Calculated properties

bcc Mo Σ3 (112)[1-10] coherent twin boundary with C at the boundary, interstitial solute, areal density 8.22 nm⁻² by r²SCAN + Landauer transport (remark: this method missed its lab check on pure metals' clean boundaries; may not be converged) -> specific resistance added to the clean boundary's 0.437 fΩ m², specific resistance 1.09 fΩ m², mean electron reflection probability 56.6 %, Landauer conductance per area 0.5195 ×10¹⁵ S/m²
P at the Σ5 (210)[001] symmetric tilt grain boundary in fcc Rh, interstitial solute, areal density 3.1 nm⁻² by LAK + Landauer transport (remark: the same calculation in r2SCAN missed its lab check on pure metals' clean boundaries; may not be converged) -> specific resistance added to the clean boundary's 0.089 fΩ m², specific resistance 0.391 fΩ m², mean electron reflection probability 48.1 %, Landauer conductance per area 1.231 ×10¹⁵ S/m²